Simulation summary

We ran DFT-r2SCAN on Sb2O5 (space group #15) and found that its d_min(Sb–any atom) is 1.902 angstrom.